DFT results

Within an optimally tuned hybrid (PBE-based), ZnAl2O4 spinel (space group Fd-3m) is found to have a tuned short-range Hartree–Fock exchange fraction of 33.9 % and a spatial spread of the Wannier orbital on which the hybrid functional is tuned of 0.84 Å². Within an optimally tuned hybrid (PBE-based), BaGa2SiS6 (space group P1) is found to have a tuned short-range Hartree–Fock exchange fraction of 29.7 % and a spatial spread of the Wannier orbital on which the hybrid functional is tuned of 2.49 Å². InSiTe3 (space group P-31m) was studied in an optimally tuned hybrid (PBE-based), where its tuned short-range Hartree–Fock exchange fraction equals 23.3 % and its spatial spread of the Wannier orbital on which the hybrid functional is tuned equals 6.82 Å². Within an optimally tuned hybrid (PBE-based), BaCu2SnS4 (space group P3121) is found to have a tuned short-range Hartree–Fock exchange fraction of 26.4 % and a spatial spread of the Wannier orbital on which the hybrid functional is tuned of 0.75 Å².